r2SCAN predicts that Pt2AgAuGa4 (Pm) has a density of states within about 0.4 eV of the Fermi level of 0.258 states/eV per atom, a shear modulus (Hill average) of 40.83 GPa, a Young's modulus (Hill average) of 109.8 GPa, an energy of mixing from PtAuGa2 and PtAgGa2 in the Pmc21 structure of -3.346 meV/atom, a Poisson's ratio (Hill average) of 0.344 and a longitudinal speed of sound in a polycrystal of 3.772 km/s.